{"compound": "Ni2Si", "space_group": "Pnma, #62", "system": "phosphorus at an interstitial site, P_Si plus the kicked-out Si atom, p_PH3 = p_H2 = 1 bar, competing compounds not considered", "method": "RPBE on rescaled r2SCAN geometries", "remark": "not checked against measurements; the lowest interstitial has a host atom off its site, which may take a high barrier to reach; in the undisturbed crystal it would dissolve less, bind to vacancies more strongly and perhaps move faster", "log10 of the equilibrium concentration of dissolved P in atoms per host atom at 100 °C": -42.8, "log10 of the equilibrium concentration of dissolved P in atoms per host atom at 400 °C": -23.7, "log10 of the equilibrium concentration of dissolved P in atoms per host atom at 800 °C": -14.7}
{"compound": "Co", "space_group": "P6_3/mmc, #194", "system": "phosphorus at an interstitial site, ferromagnetic host, exposed to PH3 and H2 at 1 bar each, provided no compound precipitates", "method": "r2SCAN on rescaled RPBE geometries", "remark": "not checked against measurements; this functional tends to overestimate metals' moments", "log10 of the equilibrium concentration of dissolved P in atoms per host atom at 100 °C": -28.3, "log10 of the equilibrium concentration of dissolved P in atoms per host atom at 400 °C": -15.1, "log10 of the equilibrium concentration of dissolved P in atoms per host atom at 800 °C": -8.8}
{"compound": "TiC", "space_group": "Fm-3m, #225", "system": "phosphorus at an interstitial site, P_C plus the kicked-out C atom, p_PH3 = p_H2 = 1 bar, competing compounds not considered", "method": "r2SCAN meta-GGA", "remark": "not checked against measurements; the lowest interstitial has a host atom off its site, which may take a high barrier to reach; in the undisturbed crystal it would dissolve less, bind to vacancies more strongly and perhaps move faster", "log10 of the equilibrium concentration of dissolved P in atoms per host atom at 100 °C": -54.6, "log10 of the equilibrium concentration of dissolved P in atoms per host atom at 400 °C": -29.6, "log10 of the equilibrium concentration of dissolved P in atoms per host atom at 800 °C": -17.9}
{"compound": "NbAl3", "space_group": "I4/mmm", "system": "interstitial P, under 1 bar each of PH3 and H2, if no compound forms", "method": "r2SCAN meta-GGA", "remark": "not checked against measurements", "log10 of the equilibrium concentration of dissolved P in atoms per host atom at 100 °C": -54.4, "log10 of the equilibrium concentration of dissolved P in atoms per host atom at 400 °C": -29.8, "log10 of the equilibrium concentration of dissolved P in atoms per host atom at 800 °C": -18.2}
{"compound": "W", "space_group": "Pm-3n, #223", "system": "phosphorus at an interstitial site, at 1 bar P2, assuming no compound formation", "method": "r2SCAN meta-GGA", "remark": "not checked against measurements", "log10 of the equilibrium concentration of dissolved P in atoms per host atom at 100 °C": -46.4, "log10 of the equilibrium concentration of dissolved P in atoms per host atom at 400 °C": -28.0, "log10 of the equilibrium concentration of dissolved P in atoms per host atom at 800 °C": -19.4}